Calculated properties

gadolinium-doped tetragonal HfO2 (space group P42/nmc) with Gd on 6.25% of its cation sites and compensating vacancies on 1.56% of its O sites (in-plane lattice fixed to the polar phase's (001) plane at 0% biaxial strain, most stable orientation of this phase, one Hf30Gd2O63 special quasirandom structure) was studied in PBEsol (remark: not checked against measurements; the tetragonal cell is distorted, and is tetragonal only on average), where its intermediate axis length of the pseudocubic unit cell equals 5.097 Å.